Compound & Symmetry & System & Theory & Remark & γ_surf [J m-2] \\
\hline
(10-12)-oriented Zr2Mo3C5 surface & P-6m2, #187 & - & LDA & - & 3.0 \\
(010)-oriented W4Co2InSn surface & Cmcm, #63 & - & r²SCAN & - & 0.8 \\
Ca2Th3Ge3 & P63/mcm & (11-22) surface & PBEsol & - & 1.0 \\
(110)-oriented Sr3Pd2B2ON2 surface & I4/mmm, #139 & - & r2SCAN+rVV10 & - & 1.0 \\
(10-10)-oriented wadeite-type Rb2SnSi3O9 surface & - & - & r²SCAN & - & 0.9 \\
(010)-oriented Lu12Zr11PO41N surface & Cm, #8 & - & r²SCAN & perhaps lowered by a distortion & 1.3 \\
(10-13)-oriented Li7MgBi surface & P3m1, #156 & - & r2SCAN+rVV10 & - & 0.7 \\
(22-1)-oriented CsBiTe2 surface & C2/c, #15 & - & r2SCAN+rVV10 & - & 0.2 \\